Calculated properties

r2SCAN gives the (010) surface of BiSeI (space group Pnma) (8.5 Å film) a ⟨d_NN⟩ of 2.774 angstrom, an extent of the slab's atomic coordinates along the surface normal of 7.134 angstrom and a smallest interatomic separation of 2.656 angstrom. PBE+D3(BJ) gives a sheet of Sb2STe2 (space group R3m) (3 layers) a ⟨d_NN⟩ of 2.900 angstrom, a vertical distance between the top and bottom atoms of 26.41 angstrom and an average interlayer distance d of 9.646 angstrom. PBEsol gives TlSe-type InTlTe2 (space group No. 140) (remark: doubtful: the cell's symmetry or starting geometry may have kept it from a lower structure) a ⟨d_NN⟩ of 3.085 angstrom and a smallest interatomic separation of 2.979 angstrom. PBE gives the (1 1 0) rock salt SrS surface (space group No. 225) (thickness t = 12.9 Å) a ⟨d_NN⟩ of 2.936 angstrom, an extent of the slab's atomic coordinates along the surface normal of 10.64 angstrom and a smallest interatomic separation of 2.891 angstrom. PBEsol predicts that the (010) surface of InGa2P2As (space group Imm2) (8.0 Å film) has a ⟨d_NN⟩ of 2.402 angstrom, an extent of the slab's atomic coordinates along the surface normal of 6.607 angstrom and a smallest interatomic separation of 2.332 angstrom. PBEsol gives the (10-11) trigonal Te surface (thickness t = 12.8 Å) a ⟨d_NN⟩ of 2.885 angstrom, an extent of the slab's atomic coordinates along the surface normal of 9.560 angstrom and a smallest interatomic separation of 2.815 angstrom. PBE gives the (11-20) surface of PbCdSeTe (space group R3m) (6.5 Å film) a ⟨d_NN⟩ of 2.781 angstrom, an extent of the slab's atomic coordinates along the surface normal of 5.299 angstrom and a smallest interatomic separation of 2.648 angstrom. PBEsol gives the (0 0 1) alpha-cristobalite SiO2 surface (thickness t = 7.0 Å) a ⟨d_NN⟩ of 1.594 angstrom, an extent of the slab's atomic coordinates along the surface normal of 6.104 angstrom and a smallest interatomic separation of 1.529 angstrom. PBEsol predicts that the (0 1 0) monoclinic TaNbAl6 surface (space group No. 12) (thickness t = 5.7 Å) has a ⟨d_NN⟩ of 2.693 angstrom, an extent of the slab's atomic coordinates along the surface normal of 3.877 angstrom and a smallest interatomic separation of 2.663 angstrom. PBEsol gives the (0001) CrSi2-type TaGe2 surface (thickness t = 11.2 Å) a ⟨d_NN⟩ of 2.599 angstrom, an extent of the slab's atomic coordinates along the surface normal of 9.383 angstrom and a smallest interatomic separation of 2.547 angstrom. r2SCAN gives the (11-20) surface of AgCu (space group R-3m) (9.6 Å film) a ⟨d_NN⟩ of 2.605 angstrom, an extent of the slab's atomic coordinates along the surface normal of 8.409 angstrom and a smallest interatomic separation of 2.492 angstrom. PBE gives a (100) slab of Pt2GeSi (~8 Å thick ({110} of the parent tetragonal lattice), outermost Ge replaced by Sn) a ⟨d_NN⟩ of 2.491 angstrom, a vertical distance between the top and bottom atoms of 6.555 angstrom and a separation between a replacement atom and the closest atom in the rest of the thin film of 2.612 angstrom. r2SCAN predicts that the (1 0 0) tetragonal LaRhSi3 surface (space group No. 107) (thickness t = 4.2 Å) has a ⟨d_NN⟩ of 2.537 angstrom, an extent of the slab's atomic coordinates along the surface normal of 2.368 angstrom and a smallest interatomic separation of 2.366 angstrom. PBE gives the (11-20) wurtzite MgTe surface (space group No. 186) (thickness t = 4.6 Å) a ⟨d_NN⟩ of 2.747 angstrom, an extent of the slab's atomic coordinates along the surface normal of 2.725 angstrom and a smallest interatomic separation of 2.747 angstrom. PBE predicts that the (0 1 0) monoclinic GeSi4C surface (space group No. 8) (thickness t = 5.4 Å) has a ⟨d_NN⟩ of 2.055 angstrom, an extent of the slab's atomic coordinates along the surface normal of 4.645 angstrom and a smallest interatomic separation of 1.863 angstrom. PBEsol predicts that the (110) surface of Al (space group Fm-3m) (14.2 Å film) has a ⟨d_NN⟩ of 2.802 angstrom, an extent of the slab's atomic coordinates along the surface normal of 12.62 angstrom and a smallest interatomic separation of 2.789 angstrom.